Task: estimate the r2SCAN+rVV10 result for Cs2LiAs7 (R3m).
Answer: magnetic moment per atom 0.00 μB/atom

Task: estimate the r2SCAN meta-GGA result for V3Ni2SiO (Fd-3m).
Answer: V/N 11.0 A^3/atom

Q: What does r2SCAN meta-GGA give for Nb7VC8 (Fm-3m)?
A: The magnetic moment per atom is 0.05 μB/atom.

Task: estimate the r2SCAN meta-GGA result for ordered NiHg0.5Cd0.5 (110) (Fdd2).
Answer: work function 4.20 eV

Task: estimate the r2SCAN meta-GGA result for Cs5KTi2O7 (Pc).
Answer: G 13 GPa and Young's modulus 35 GPa

Task: estimate the HSE06 hybrid DFT result for GeTe2O8 (C2/m).
Answer: theoretical direct gap E_g^dir 2.82 eV

Q: What does r2SCAN meta-GGA give for LiNbO2 (P63/mmc)?
A: The κ_L along a at room temperature (BTE, r2SCAN) is 27.82 W/mK, the BTE-calculated b-direction phonon thermal conductivity κ_ph at room temperature in r2SCAN is 27.82 W/mK, the c-axis lattice thermal conductivity at room temperature from the Boltzmann transport equation with r2SCAN is 5.34 W/mK, the Λ_50 at room temperature (phonon BTE, r2SCAN) is 21.5 nm, the lattice contribution to the thermal conductivity at room temperature (directional average, single isotope per element, r2SCAN + BTE) is 20.63 W/mK and the τ_4ph⁻¹/τ_tot⁻¹ for heat-carrying modes (r2SCAN-BTE, T = 300 K) is 15.0 %.

Q: What does r2SCAN meta-GGA give for hafnium indium carbide MAX phase?
A: The G is 102 GPa and the Young's modulus is 246 GPa.

Task: estimate the r2SCAN meta-GGA result for ordered TiGe0.5Si1.5 (C2).
Answer: magnetic moment per atom 0.00 μB/atom

Q: What does r2SCAN+rVV10 give for Cs4Cd2GeSiTe8 (211) (P-42m)?
A: The surface formation energy is 0.32 J m⁻².

Task: estimate the HSE06 with spin-orbit coupling where it matters, at 300 K result for CuZn3InS5 (P1).
Answer: hole density-of-states effective mass (HSE06) 1.43 m0

Q: What does r2SCAN meta-GGA give for Fr2Rb2Se (R-3m)?
A: The energy relative to the most stable decomposition products is 67 meV atom⁻¹ and the total DOS at the Fermi energy is 0.49 per eV per atom.

Q: What does r2SCAN meta-GGA give for the (0001) surface of SnGeTe2 (P63mc)?
A: The surface formation energy is 0.04 J m⁻².

Task: estimate the r2SCAN meta-GGA result for PdIBr (P4_12_12).
Answer: magnetic moment per atom 0.00 μB/atom

Q: What does perturbation theory (r2SCAN) give for half-Heusler YNiBi (temperature: 300, bands: hse06, carriers: holes, doping: 19)?
A: The clamped-ion permittivity ε_∞ used for AMSET transport calculations is 19.6.

Task: estimate the HSE06+D3 result for SbICl2 (Pnma).
Answer: theoretical direct gap E_g^dir 3.72 eV, ρ_calc 4.20 g/cm³ and energy relative to the most stable decomposition products 29 meV atom⁻¹

Task: estimate the r2SCAN+rVV10 result for Cs2InGaTe4 (I-42m).
Answer: lattice thermal conductivity along the most conductive direction at room temperature (BTE, r2SCAN) 2.07 W/mK

Task: estimate the r2SCAN+rVV10 result for In2Sn (P-3m1).
Answer: transport spin polarization (negative if minority spins dominate) 0.00 %, rms group velocity of electrons at the Fermi energy 14.70 10⁵ m/s, minimum directional plasma frequency 9.74 eV, ρλ product 7.3 10⁻¹⁶ Ω m², ρλ along the best axis 7.0 10⁻¹⁶ Ω m² and resistivity × electron MFP, worst axis 7.9 10⁻¹⁶ Ω m²

Task: estimate the HSE06 with spin-orbit coupling result for Ag3CuZnBeSi2Se7S (P1) (donors: 10, acceptors: 10, bias: 0.3).
Answer: theoretical smallest vertical gap relative to the band gap E_g 0.01 eV and m*_DOS,e (n side) 0.22 m0

Q: What does r2SCAN meta-GGA give for CaHfAs2 (R-3m)?
A: The formation energy is -1.36 eV/atom.

Q: What does r2SCAN meta-GGA give for MgZr4N6 (131) (C2/m)?
A: The ionization potential (IP) is 4.34 eV.

Q: What does r2SCAN meta-GGA give for Sc7B10S2 (P-6m2)?
A: The bulk modulus is 172 GPa.

Task: estimate the HSE06 hybrid DFT result for ordered Ge0.25Si0.75C (Pmn2_1).
Answer: theoretical direct gap E_g^dir 3.49 eV, theoretical band gap including spin-orbit coupling 3.23 eV, ρ_calc 3.99 g/cm³ and energy relative to the most stable decomposition products 100 meV atom⁻¹

Q: What does r2SCAN meta-GGA give for barium tetragermanate (P321) (temperature: 300)?
A: The τ_4ph⁻¹/τ_tot⁻¹ for heat-carrying modes (r2SCAN-BTE, T = 300 K) is 7.3 % and the Λ_50 at room temperature (phonon BTE, r2SCAN) is 30.1 nm.